Calculated properties

1. CaF2-type PtGa2: r²SCAN N(E) within ~0.2 eV of EF 0.352 states/eV per atom, average Fermi velocity 11.40 10⁵ m/s, Drude ħω_p (rms average over x, y and z) 8.468 eV, orientation-averaged ρλ product 8.133 10⁻¹⁶ Ω m²
2. rhombohedral ordered Sc0.5In0.5N (R3m, No. 160), +1.6% equibiaxial strain in (0001): PBEsol computed VBM–CBM gap 1.24 eV